Calculated properties

ordered Hf0.25Zr0.75IrSb (P-42m) by DFT (PBEsol) => formation enthalpy -0.67 eV/atom
(100)-oriented Cd3SnSe4 surface (I-42m), 6.2 Å film by r2SCAN+D3(BJ) => ionization potential 5.96 eV
Be12Ti (C2/m), neutral Be vacancy (12-fold site), 26-atom cell by DFT (r2SCAN) => average nearest-neighbor outward relaxation at the defect site 0.013 Å, largest host-atom relaxation distance 0.113 Å
A15 niobium-three-tin (Pm-3n), substitutional platinum impurity at the tin site, 1 in 8 by hybrid DFT (HSE06) (remark: doubtful: it includes the strain energy of another functional's geometry) => energy of substitution -0.66 eV
KNaAu2Se2 (Amm2) by DFT (PBEsol) => computed largest energy gap near the Fermi level 1.538 eV, computed E_LUMO − E_HOMO 1.538 eV
Ti8Cd3Cu (C2/m) by PET-MAD-S 1.6 (machine-learned potential) => Debye temperature derived from elastic moduli 339.4 K
(100)-oriented AuTlS2 surface (P4/mbm), 7.4 Å film by DFT (r2SCAN) => ionization potential 5.48 eV
Sr2ScNbO6 (P21/c), (010) surface, 5.7 Å film by hybrid DFT (HSE06) => computed minimum direct band gap 4.569 eV
LaAg2Zn, (11-20) slab, about 11 Å thick (on the ordered crystal's own axes) by hybrid DFT (HSE06) => electron work function 3.55 eV
ZnIn6P5As2 (C2), close pair by DFT (PBEsol) => computed largest energy gap near the Fermi level 0.345 eV, computed E_LUMO − E_HOMO 0.000 eV
SrAuCuSi2 (I-4m2), Ni substituting for Cu, 1 in 5 by rev-vdW-DF2 => density of states within about 0.4 eV of the Fermi energy 0.374 states/eV per atom
Fe4CoAl2 (R-3m) by EAM (force field) => C44 55.03 GPa, ν (Hill average) 0.293, longitudinal sound velocity vl (polycrystalline) 5.921 km s⁻¹, isotropic aggregate VS 3.203 km s⁻¹, Debye temperature derived from elastic moduli 458.7 K
ordered In0.5Ga0.5Se0.5Te0.5 (R3m), neutral gallium vacancy (next to 1 In and 3 Se), 32-atom cell, from the pure elements by vdW-DF-C09 (remark: doubtful: it includes the strain energy of another functional's geometry) => E_form 2.00 eV
Sr2Rh4BiSb3 (C222), Sn substituting for Sb (5-fold site), 1 in 9 by DFT (r2SCAN) => energy of substitution 0.32 eV
Na2Ga2GeS6 (Fdd2), substitutional silicon impurity at the germanium site, 1 in 4 by hybrid DFT (HSE06) => computed largest energy gap near the Fermi level 3.904 eV, computed E_LUMO − E_HOMO 3.904 eV [observed: undoped Na2Ga2GeS6 (orthorhombic, Fdd2): band gap = 3.1 eV]
MgRuO4 (P2/c) by hybrid DFT (HSE06) => computed band gap 0.00 eV